Relaxed structures from a DFT study of the reaction H2* → 2 H* on Al/Ni-terminated NiAl(110) precovered with 14.9 H per nm²

They can include metastable forms and reference structures, such as a clean host or a free molecule. Learned potentials proposed many of the starting structures, and made any amorphous part.

A slab (Al32H14Ni32), relaxed in rev-vdW-DF2 with the first 32 atoms held:
78
Lattice="9.9787 0 0 -3.3262 9.408 0 0 0 22.5" pbc="T T F"
Ni 0 0 6
Al 2.495 0 6
Ni 4.989 0 6
Al 7.484 0 6
Al -0.832 2.352 6
Ni 1.663 2.352 6
Al 4.158 2.352 6
Ni 6.652 2.352 6
Ni -1.663 4.704 6
Al 0.832 4.704 6
Ni 3.326 4.704 6
Al 5.821 4.704 6
Al -2.495 7.056 6
Ni 0 7.056 6
Al 2.495 7.056 6
Ni 4.989 7.056 6
Al 0.832 1.176 8.037
Ni 3.326 1.176 8.037
Al 5.821 1.176 8.037
Ni 8.316 1.176 8.037
Ni 0 3.528 8.037
Al 2.495 3.528 8.037
Ni 4.989 3.528 8.037
Al 7.484 3.528 8.037
Al -0.832 5.88 8.037
Ni 1.663 5.88 8.037
Al 4.158 5.88 8.037
Ni 6.653 5.88 8.037
Ni -1.663 8.232 8.037
Al 0.832 8.232 8.037
Ni 3.326 8.232 8.037
Al 5.821 8.232 8.037
Ni 6.635 2.386 10.014
Ni -1.598 4.696 10.031
Al 0.862 4.72 10.046
Ni 3.365 4.696 10.037
Al 5.859 4.757 10.038
Al 2.423 7.013 10.013
Al 2.485 0.01 10.12
Al 7.483 0.033 10.092
Ni 1.638 2.335 10.079
Al 4.153 2.336 10.061
Al 9.143 2.314 10.07
Al 7.441 7.038 10.098
Ni -0.041 7.1 10.107
Ni 4.916 7.114 10.059
Ni 1.637 9.392 10.131
Ni -3.31 9.387 10.165
Ni 5.06 3.583 11.94
Ni 3.136 8.094 11.935
Ni 0.06 3.518 11.972
Al 5.999 1.202 12.07
Al 2.547 3.534 12.072
Al 7.537 3.531 12.05
Al -0.885 5.84 12.082
Al 4.112 5.876 12.074
Al 5.64 8.252 12.142
Al 1.022 1.135 12.192
Al 0.664 8.357 12.208
Ni 1.654 5.799 12.296
Ni -1.857 8.054 12.269
Ni 8.453 1.284 12.396
Ni 3.629 1.413 12.386
Ni 6.594 5.78 12.362
H 0.396 4.896 13.031
H 2.023 7.354 13.008
H -0.268 2.234 13.061
H 4.819 2.386 13.077
H 5.341 4.871 13.059
H 6.84 7.227 13.132
H 7.325 1.941 13.298
H 2.455 1.987 13.297
H 7.679 5.02 13.274
H 2.713 5.061 13.255
H -0.746 7.514 13.255
H -2.112 9.2 13.338
H 8.629 0.051 13.404
H 3.909 0.251 13.435
